Relaxed structures from a DFT study of atomic N adsorbed on Si-terminated NbSi2(10-12) precovered with 3.9 Si per nm²

They can include metastable forms and reference structures, such as a clean host or a free molecule. Learned potentials proposed many of the starting structures, and made any amorphous part.

A slab (NNb27Si66), relaxed in rev-vdW-DF2 with the first 45 atoms held:
94
Lattice="14.3393 0 0 -4.658 10.7008 0 0 0 22.5" pbc="T T F"
Si 10.837 1.617 6
Si 6.56 2.243 6.037
Si -0.275 5.184 6
Si 9.787 5.81 6.037
Si 2.952 8.751 6
Si -1.325 9.377 6.037
Si 13.782 0.504 6.487
Si 2.67 4.071 6.487
Si 5.897 7.638 6.487
Nb 8.364 0.541 6.881
Si 4.105 1.081 6.863
Nb 11.592 4.108 6.881
Si 7.332 4.648 6.863
Nb 0.479 7.674 6.881
Si 10.559 8.215 6.863
Nb 0.284 2.986 7.313
Nb 3.511 6.553 7.313
Nb 6.738 10.12 7.313
Nb 1.702 0.082 7.744
Nb 4.929 3.648 7.744
Nb 8.156 7.215 7.744
Si 9.119 3.031 7.763
Si -1.993 6.598 7.763
Si 1.234 10.165 7.763
Si 12.238 1.901 8.138
Si 1.126 5.468 8.138
Si 4.353 9.035 8.138
Si 6.803 2.023 8.588
Si 2.526 2.649 8.626
Si 10.03 5.59 8.588
Si 5.753 6.216 8.626
Si -1.082 9.157 8.588
Si 8.981 9.783 8.626
Si 9.748 0.911 9.076
Si -1.364 4.478 9.076
Si 1.863 8.045 9.076
Nb 4.331 0.947 9.47
Si 0.071 1.487 9.451
Nb 7.558 4.514 9.47
Si 3.298 5.054 9.451
Nb 10.785 8.081 9.47
Si 6.525 8.621 9.451
Nb 10.589 3.393 9.901
Nb -0.523 6.96 9.901
Nb 2.704 10.526 9.901
Nb 11.987 0.467 10.334
Nb 0.884 4.035 10.347
Nb 4.119 7.617 10.324
Si 5.098 3.466 10.36
Si 8.317 7.027 10.367
Si -2.787 10.605 10.389
Si 8.227 2.298 10.719
Si 11.47 5.849 10.719
Si 0.363 9.401 10.709
Si 6.04 6.009 11.13
Si 2.77 2.416 11.192
Si 1.718 6.612 11.164
Si 9.235 9.564 11.174
Si 4.914 10.154 11.194
Si 12.836 3.043 11.258
Si 5.795 1.369 11.52
Si 9.001 4.909 11.51
Si -2.077 8.479 11.484
Nb 6.706 8.481 11.98
Nb 0.254 1.314 12.104
Si 10.36 1.912 12.089
Nb 3.568 4.988 12.052
Si -0.684 5.45 12.114
Si 2.491 9.04 12.056
Nb 3.48 0.237 12.513
Nb 6.608 3.818 12.511
Nb 9.887 7.348 12.476
Nb 7.967 0.851 12.888
Nb 11.148 4.423 12.883
Nb 0.054 7.987 12.908
Si 12.149 0.413 12.992
Si 1.251 4.025 13.001
Si 4.248 7.495 13.039
Si 3.729 2.835 13.418
Si 6.31 6.26 13.534
Si 1.922 6.383 13.6
Si 4.881 9.709 13.731
Si 9.669 9.716 13.658
Si 12.744 2.609 13.783
Si 9.001 3.04 13.804
Si 8.665 5.381 13.803
Si -2.091 6.54 13.823
Si -2.413 8.878 13.783
Si 5.667 1.673 13.898
N 6.684 9.741 13.883
Si 1.193 10.049 13.88
Si 1.672 0.636 14.316
Si 7.745 8.364 14.582
Si 0.534 2.675 14.766

A slab (NNb27Si66), relaxed in rev-vdW-DF2 with the first 45 atoms held:
94
Lattice="14.3393 0 0 -4.658 10.7008 0 0 0 22.5" pbc="T T F"
Si 10.837 1.617 6
Si 6.56 2.243 6.037
Si -0.275 5.184 6
Si 9.787 5.81 6.037
Si 2.952 8.751 6
Si -1.325 9.377 6.037
Si 13.782 0.504 6.487
Si 2.67 4.071 6.487
Si 5.897 7.638 6.487
Nb 8.364 0.541 6.881
Si 4.105 1.081 6.863
Nb 11.592 4.108 6.881
Si 7.332 4.648 6.863
Nb 0.479 7.674 6.881
Si 10.559 8.215 6.863
Nb 0.284 2.986 7.313
Nb 3.511 6.553 7.313
Nb 6.738 10.12 7.313
Nb 1.702 0.082 7.744
Nb 4.929 3.648 7.744
Nb 8.156 7.215 7.744
Si 9.119 3.031 7.763
Si -1.993 6.598 7.763
Si 1.234 10.165 7.763
Si 12.238 1.901 8.138
Si 1.126 5.468 8.138
Si 4.353 9.035 8.138
Si 6.803 2.023 8.588
Si 2.526 2.649 8.626
Si 10.03 5.59 8.588
Si 5.753 6.216 8.626
Si -1.082 9.157 8.588
Si 8.981 9.783 8.626
Si 9.748 0.911 9.076
Si -1.364 4.478 9.076
Si 1.863 8.045 9.076
Nb 4.331 0.947 9.47
Si 0.071 1.487 9.451
Nb 7.558 4.514 9.47
Si 3.298 5.054 9.451
Nb 10.785 8.081 9.47
Si 6.525 8.621 9.451
Nb 10.589 3.393 9.901
Nb -0.523 6.96 9.901
Nb 2.704 10.526 9.901
Nb 11.995 0.487 10.318
Si 5.096 3.434 10.344
Nb 0.882 4.045 10.347
Nb 4.123 7.619 10.321
Si 8.319 7.029 10.359
Si -2.811 10.599 10.358
Si 8.219 2.288 10.709
Si 11.461 5.84 10.726
Si 0.367 9.408 10.693
Si 6.035 5.991 11.119
Si 2.743 2.431 11.221
Si 12.829 3.062 11.234
Si 1.726 6.593 11.163
Si 9.235 9.6 11.172
Si 4.949 10.147 11.16
Si -2.075 8.468 11.463
Si 8.984 4.908 11.571
Si 5.694 1.308 11.663
Nb 0.266 1.373 12.037
Si 10.342 1.919 12.096
Nb 3.591 4.955 12.073
Nb 6.741 8.469 12.066
Si -0.673 5.474 12.168
Si 2.504 9.069 12.17
Nb 3.387 0.195 12.428
Nb 9.879 7.388 12.442
Nb 6.593 3.718 12.52
Nb 7.929 0.864 12.848
Nb 11.156 4.45 12.903
Nb 0.047 8.027 12.895
Si 12.115 0.309 12.991
Si 1.282 4.009 13.01
Si 4.261 7.521 12.988
Si 4.206 2.637 13.269
Si 6.124 6.095 13.527
Si 1.977 6.474 13.596
Si 5.056 9.867 13.61
Si 1.019 10.398 13.629
Si 12.701 2.527 13.725
Si -2.515 8.853 13.725
Si 9.429 9.726 13.7
Si 9.043 3.318 13.799
Si 8.595 5.669 13.885
Si -2.075 6.541 13.928
Si 1.578 0.588 14.241
N 7.579 2.554 14.263
Si 7.938 7.921 14.475
Si 0.479 2.626 14.729
Si 6.091 1.919 14.912

A slab (NNb27Si66), relaxed in rev-vdW-DF2 with the first 45 atoms held:
94
Lattice="14.3393 0 0 -4.658 10.7008 0 0 0 22.5" pbc="T T F"
Si 10.837 1.617 6
Si 6.56 2.243 6.037
Si -0.275 5.184 6
Si 9.787 5.81 6.037
Si 2.952 8.751 6
Si -1.325 9.377 6.037
Si 13.782 0.504 6.487
Si 2.67 4.071 6.487
Si 5.897 7.638 6.487
Nb 8.364 0.541 6.881
Si 4.105 1.081 6.863
Nb 11.592 4.108 6.881
Si 7.332 4.648 6.863
Nb 0.479 7.674 6.881
Si 10.559 8.215 6.863
Nb 0.284 2.986 7.313
Nb 3.511 6.553 7.313
Nb 6.738 10.12 7.313
Nb 1.702 0.082 7.744
Nb 4.929 3.648 7.744
Nb 8.156 7.215 7.744
Si 9.119 3.031 7.763
Si -1.993 6.598 7.763
Si 1.234 10.165 7.763
Si 12.238 1.901 8.138
Si 1.126 5.468 8.138
Si 4.353 9.035 8.138
Si 6.803 2.023 8.588
Si 2.526 2.649 8.626
Si 10.03 5.59 8.588
Si 5.753 6.216 8.626
Si -1.082 9.157 8.588
Si 8.981 9.783 8.626
Si 9.748 0.911 9.076
Si -1.364 4.478 9.076
Si 1.863 8.045 9.076
Nb 4.331 0.947 9.47
Si 0.071 1.487 9.451
Nb 7.558 4.514 9.47
Si 3.298 5.054 9.451
Nb 10.785 8.081 9.47
Si 6.525 8.621 9.451
Nb 10.589 3.393 9.901
Nb -0.523 6.96 9.901
Nb 2.704 10.526 9.901
Nb 11.996 0.487 10.329
Nb 4.111 7.604 10.306
Si 5.09 3.465 10.367
Nb 0.885 4.038 10.353
Si 8.323 7.026 10.356
Si -2.793 10.606 10.385
Si 8.236 2.285 10.711
Si 11.456 5.846 10.717
Si 0.359 9.401 10.714
Si 2.761 2.407 11.163
Si 12.83 3.05 11.236
Si 6.029 6 11.153
Si 1.695 6.608 11.175
Si 9.254 9.6 11.169
Si 4.96 10.135 11.161
Si 5.792 1.361 11.508
Si 8.993 4.9 11.528
Si -2.079 8.489 11.475
Nb 0.273 1.368 12.046
Si 10.376 1.895 12.065
Nb 3.525 5.011 12.071
Si -0.725 5.447 12.091
Nb 6.765 8.444 12.127
Si 2.5 9.069 12.101
Nb 9.894 7.364 12.435
Nb 3.437 0.232 12.529
Nb 6.612 3.795 12.508
Nb 7.965 0.845 12.892
Nb 11.125 4.417 12.904
Si 4.363 7.656 12.946
Nb 0.037 7.986 12.894
Si 12.149 0.3 12.999
Si 1.19 4.05 13.036
Si 3.649 2.807 13.393
Si 6.414 6.141 13.557
Si 5.223 10.008 13.627
Si 12.699 2.527 13.734
Si 8.98 3.055 13.745
Si 1.816 6.337 13.718
Si -2.498 8.847 13.741
Si 9.386 9.649 13.69
N 3.547 6.413 13.839
Si 5.608 1.654 13.871
Si 8.762 5.423 13.87
Si -2.07 6.529 13.862
Si 1.13 10.044 13.919
Si 1.519 0.517 14.285
Si 8.091 7.723 14.57
Si 0.471 2.599 14.755
